r2SCAN+rVV10 gives an F atom (in HF, which has no bond to the surface; bonded to H; donating an H bond to F) of reacted F2 (split into HF (with H from the slab, with no bond to the surface) and F (on Ge)) on Ge(100)-(2×1) with the dangling bond of every dimer atom saturated by one H (coverage 0.78 per nm²) (remark: other products may be lower) a F–H bond length of 0.95 angstrom, a H···F distance of the donated hydrogen bond of 1.60 angstrom and a z − z(top heavy atom of the adsorbate-free surface) of 1.3 angstrom.